First-principles data

[r2SCAN+rVV10] Mg4Te3Se (Pmm2): ΔHf = -1.12 eV atom⁻¹
[HSE] AgTiO(PO4) (Pna21): ΔHf = -2.29 eV atom⁻¹
[r2SCAN+rVV10] In2AuPd (P-3m1): ΔHf = -0.40 eV atom⁻¹
[r²SCAN] FeB-type MnB (Pnma): ΔHf = -0.47 eV atom⁻¹ [experimental value: formation enthalpy = -75.31 kJ/mol, or -0.3903 eV/atom (298 K)]